According to rev-vdW-DF2, BH3 adsorbed on Ru(10-11) has a smallest bond length between B of the adsorbate and Ru of the surface of 2.17 angstrom, a smallest bond length between H of the adsorbate and Ru of the surface of 1.85 angstrom and a longest B-H bond length in the adsorbate of 1.31 angstrom.